Simulation summary

- MgO (magnesium monoxide) [Fm-3m], sheared along [11-2] on (111), cell otherwise free to relax: r²SCAN (remark: not checked against measurements; in r2SCAN an instability sets in before the peak) engineering shear strain γ at the ideal shear strength 38.5 %
- Si3N4 [P63/m], β-Si3N4-type structure, in shear on (0001) along [-12-10], other stresses relaxed: RPBE (remark: not checked against measurements; the crystal gives way abruptly) engineering shear strain γ at the ideal shear strength 28 %
- GaN (gallium mononitride) [P63mc], WZ, (0001)[1-100] shear loading, other σ_ij = 0: r²SCAN (remark: not checked against measurements) engineering shear strain γ at the ideal shear strength 33.3 %
- C (carbon) [Fd-3m], sheared along [1-10] on (111), cell otherwise free to relax: RPBE (remark: not checked against measurements) engineering shear strain γ at the ideal shear strength 28.9 %
- AlN [P63mc], wurtzite structure, in shear on (0001) along [2-1-10], other stresses relaxed: GGA-PBEsol (remark: not checked against measurements) engineering shear strain γ at the ideal shear strength 24.5 %
- SiC (carborundum) [F-43m], sheared along [11-2] on (111), cell otherwise free to relax: r²SCAN (remark: not checked against measurements; another distortion may set in much earlier) engineering shear strain γ at the ideal shear strength 45.5 %
- CeO2 (ceric oxide) [Fm-3m], C1 fluorite lattice, fully relaxed shear along [11-2] on the (111) plane: r²SCAN (remark: not checked against measurements; in r2SCAN an instability sets in before the peak) engineering shear strain γ at the ideal shear strength 28 %